## Ta2O5 (Cmmm), (010) surface, 6.6 Å film
DFT-PBE results
E_vac − E_VBM: 5.61 eV

## GaAl2P3, slab cut parallel to the (010) plane, thickness ≈ 12 Å, indexed as {110} in the underlying cubic cell, As substituted for the outermost P
DFT-PBEsol results
E_vac − E_VBM: 5.28 eV

## MgHgSeTe (R3m), (11-20) slab, 4.4 Å thick
DFT (r2SCAN) results
E_vac − E_VBM: 5.78 eV

## ordered Ga0.75Al0.25As (Cm), (010) slab, 4.1 Å thick
HSE06@PBE results
E_vac − E_VBM: 5.73 eV

## BiSbSe2Te, 2D slab
DFT-PBE results
E_vac − E_VBM: 5.66 eV

## GaSe, 2D slab
PBE+D3(BJ) results
E_vac − E_VBM: 5.82 eV

## cubic double perovskite Ba2CaMoO6, (110) slab, 6.0 Å thick
DFT-PBE results
E_vac − E_VBM: 4.73 eV

## SnPtS2Se2 (C2/m), 2D slab, thickness of 2 layers
r2SCAN+rVV10 results
E_vac − E_VBM: 5.66 eV

## Al2GeSiO7 (Cm), (010) slab, 7.9 Å thick
HSE06@PBE results
E_vac − E_VBM: 8.77 eV

## WMoS2Se2 (Cm), 2D slab, 1L
MS2 results
E_vac − E_VBM: 5.57 eV

## InCr3O4Cl4, sheet
HSE03 results
remark: doubtful
E_vac − E_VBM: 7.36 eV

## PbMgSe2 (R-3m), (11-20) slab, 4.1 Å thick
HSE06@PBE results
E_vac − E_VBM: 5.78 eV

## GeC (P63/mmc), 2D slab, 1L
rev-vdW-DF2 results
E_vac − E_VBM: 5.00 eV

## CSi3 (P3m1), (11-20) slab, 6.7 Å thick
DFT-PBEsol results
E_vac − E_VBM: 4.74 eV

## Ga4Se3S (Cm), sheet, 1 layer
r2SCAN+D3(BJ) results
remark: doubtful
E_vac − E_VBM: 6.10 eV

## ScAgP2S6 (P-31c), 2D slab, 1L
DFT (r2SCAN) results
E_vac − E_VBM: 6.36 eV

## hexagonal InGaO3 (P63/mmc), (10-10) slab, 8.6 Å thick
PBE+D3(BJ) results
E_vac − E_VBM: 6.01 eV

## ZnSe, slab cut parallel to the (110) plane, thickness ≈ 8 Å, S substituted for the outermost Se
revTPSS results
E_vac − E_VBM: 5.85 eV

## CuBiOTe (P4/nmm), (100) slab, 8.0 Å thick
DFT-PBEsol results
E_vac − E_VBM: 3.81 eV

## LiNbO3-type LiTaO3, (11-20) slab, 10.3 Å thick
DFT-PBEsol results
E_vac − E_VBM: 6.84 eV

## zinc-blende InSb (F-43m), (110) slab, 14.1 Å thick
DFT-PBEsol results
E_vac − E_VBM: 4.46 eV
expt.: ionisation energy = 4.77 eV (single crystal, (110) face, 300 K, p-type, 5e14 cm-3, photoelectric emission)

## GeBi2Te4 (R-3m), 2D slab, thickness of 2 layers
SCAN results
E_vac − E_VBM: 4.90 eV

## NaBiF4 (R-3m), (11-20) slab, 4.1 Å thick
PBE0@PBE results
E_vac − E_VBM: 8.48 eV

## GeBiSbTe4 (R3m), 2D slab, 1L
DFT (LDA) results
remark: doubtful
E_vac − E_VBM: 5.23 eV